Calculated properties

4H-SiC (P63mc, #186), C monovacancy adjacent to a Ti dopant on a Si site (V_C–Ti_Si), 4H polytype, charge +2, on the C site with 4 Si at 1.88 to 1.90 Å and the Si site with 4 C at 1.88 to 1.89 Å, atom: Si with 3 C at 1.84 to 1.86 Å, 2.0 Å from the defect; HSE06 ΔSCF on r²SCAN geometries (remark: such values missed their lab check; the frozen core may make Si's shifts 10 to 20% too large); core-level Si 2p binding-energy shift (relative to the same site in the perfect crystal): 1.04 eV; core-level Si 2p binding-energy shift (relative to the mean over Si's sites in the perfect crystal): 1.05 eV
Si4O5N2 on Si(001), Si atom (bonded to 1 F at 1.58 Å, 2 O at 1.64 to 1.65 Å and 1 N at 1.75 Å; bonded to the added F; 2.4 Å into the amorphous Si4O5N2 from the interface) at an O vacancy with added F (charge 0; spin moment 1 μB; 2.1 Å into the amorphous Si4O5N2 from the interface) in a stack; r²SCAN ΔSCF on HSE06 geometries (remark: atoms' shifts narrowly missed their lab check; one small model of the interface; the mean of any spin-split line; the frozen core made Si's shifts 12% too large in test molecules); core-level Si 2p binding-energy shift (relative to the same atom without the defect): 0.40 eV